zinc monoxide, missing O atom paired with a missing O atom, charge +1, spin 1/2, about C1 symmetry, nucleus: Zn with 3 O at 1.94 to 1.95 Å, with the most spin / DFT-HSE06 (remark: this charge is never the stable one; the isotropic part lacks core polarization) / isotropic ⁶⁷Zn hyperfine coupling a 101 MHz / axial ⁶⁷Zn hyperfine coupling b (A∥ = a + 2b) 6.49 MHz
monoclinic indium gallium zinc oxide (space group P2/m), substitutional Si on the Ga site paired with antisite Zn on the Ga sublattice, Ga and Zn ordered in rows, charge +1, spin 1/2, about C1 symmetry, nucleus: Zn with 4 O at 1.94 to 1.99 Å, 2.5 Å from the atom with the most spin / DD-PBE0 on HSE06 geometries (remark: the isotropic part lacks core polarization) / isotropic ⁶⁷Zn hyperfine coupling a -20.0 MHz / axial ⁶⁷Zn hyperfine coupling b (A∥ = a + 2b) 2.38 MHz